Calculated properties

Task: estimate the r2SCAN+U result for Al3VO6 (aluminum vanadium oxide) [No. 146].
Answer: net spin moment 0.00 μB/atom